According to r²SCAN+rVV10, a surface O atom (bonded to 2 Si, and to C of the adsorbate; 1.4 Å below the adsorbate-free surface's top heavy atom) beside intact adsorbed CH2 on α-quartz SiO₂(0001) with a geminal silanol density of 9.7 nm⁻² (coverage 0.70 per nm²) (remark: at best metastable, as a reacted form is lower) has a shortest bond length O-Si of 1.72 Å, a longest bond length O-Si of 1.73 Å and a bond length O-C (to the adsorbate) of 1.58 Å.